Simulation summary

Task: estimate the HSE06 with spin-orbit coupling result for PbAl2S4 in Cccm.
Answer: calculated band gap 2.89 eV